Computed values

At the r²SCAN, averaged at 300 K level, O₃SbTl (#227) shows a mean hole mass of 2.46 mₑ. When SSn (orthorhombic, Pnma) is measured, the hole mass is 0.95 m_e (density-of-states) and the electron mass is 0.45 m_e (density-of-states). According to a calculation of effective masses (r²SCAN on HSE06's structure, without spin-orbit coupling), β-SSn has a mean hole mass of 0.15 mₑ, a density-of-states mass of the electrons of 0.38 mₑ, an electron mass in the lightest direction of 0.11 mₑ, an electron mass in the heaviest direction of 0.77 mₑ, an electrons' distance to the next band at their edge of 3.37 eV and a density-of-states mass of the holes of 0.33 mₑ. According to r²SCAN+D4, averaged at 300 K, CuTe₂Y (#11) has a mean hole mass of 0.36 mₑ. According to r²SCAN, averaged at 300 K, double perovskite Ba2YSbO6 (Fm-3m) has a mean hole mass of 2.19 mₑ. According to r²SCAN, averaged at 300 K, Cs₂I₅Sb (#123) has a mean hole mass of 0.211 mₑ. According to r²SCAN+rVV10, averaged at 300 K, Sr2CaH6 (P-3m1) has a mean hole mass of 0.36 mₑ. According to a calculation of effective masses (r²SCAN on HSE06's structure, without spin-orbit coupling), Cl₄K₂Pd (#123) has a mean hole mass of 4.34 mₑ, a density-of-states mass of the electrons of 1.82 mₑ, an electron mass in the lightest direction of 0.87 mₑ, an electron mass in the heaviest direction of 10.28 mₑ, an electrons' distance to the next band at their edge of 4.73 eV and a density-of-states mass of the holes of 9.23 mₑ. According to r²SCAN+rVV10, averaged at 300 K, layered Cs₃I₉Sb₂ has a mean hole mass of 0.84 mₑ. At the r²SCAN+rVV10, averaged at 300 K level, Cs₂Te₅ (#63) shows a mean hole mass of 0.47 mₑ. When CdS (P63mc) is measured, the hole mass is 0.8 m_e (density-of-states) and the electron mass is 0.21 m_e (average weighted mass). According to a calculation of effective masses (r²SCAN on HSE06+D3's structure, without spin-orbit coupling), hexagonal CdS has a mean hole mass of 1.18 mₑ, a density-of-states mass of the electrons of 0.17 mₑ, an electron mass in the lightest direction of 0.16 mₑ, an electron mass in the heaviest direction of 0.18 mₑ, an electrons' distance to the next band at their edge of 1.57 eV and a density-of-states mass of the holes of 1.84 mₑ. At the r²SCAN+rVV10, averaged at 300 K level, HfMgS₄Tl₂ (#121) shows a mean hole mass of 0.73 mₑ. At the r²SCAN, averaged at 300 K level, N₂SiSr (#166) shows a mean hole mass of 0.46 mₑ. As measured, SeSn (Pnma) has a hole mass of 0.15 m_e (orthorhombic, density-of-states). According to r²SCAN, averaged at 300 K, α-SeSn has a mean hole mass of 0.23 mₑ. According to r²SCAN, averaged at 300 K, wurtzite-stannite Cu₂MgSe₄Si has a mean hole mass of 0.91 mₑ. At the r²SCAN+rVV10, averaged at 300 K level, HfI₂S₂ (#12) shows a mean hole mass of 2.84 mₑ. According to r²SCAN, averaged at 300 K, AgCl₂Rb (#63) has a mean hole mass of 2.319 mₑ. According to a calculation of effective masses (r²SCAN on HSE06's structure, without spin-orbit coupling), AsBrGa₂Se (#31) has a mean hole mass of 0.34 mₑ, a density-of-states mass of the electrons of 0.27 mₑ, an electron mass in the lightest direction of 0.14 mₑ, an electron mass in the heaviest direction of 0.62 mₑ, an electrons' distance to the next band at their edge of 0.61 eV and a density-of-states mass of the holes of 0.98 mₑ. According to r²SCAN, averaged at 300 K, BaCu₂O₂ (#69) has a mean hole mass of 0.68 mₑ. At the r²SCAN+rVV10, averaged at 300 K level, GaI₅Pb (#82) shows a mean hole mass of 0.34 mₑ. According to r²SCAN+D4, averaged at 300 K, AsO₂S₄Sb₃ (#2) has a mean hole mass of 1.30 mₑ. According to r²SCAN, averaged at 300 K, Sr2Sb2O2Se3 (C2/m) has a mean hole mass of 0.37 mₑ. According to r²SCAN+rVV10, averaged at 300 K, rocksaline MgN₂W has a mean hole mass of 0.39 mₑ. According to r²SCAN+rVV10, averaged at 300 K, MnAs2 (I212121) has a mean hole mass of 0.57 mₑ. When CuBr (F-43m) is measured, the hole mass is 1.4 m_e. At the r²SCAN, averaged at 300 K level, CuBr-IV (P4/nmm) shows a mean hole mass of 1.58 mₑ.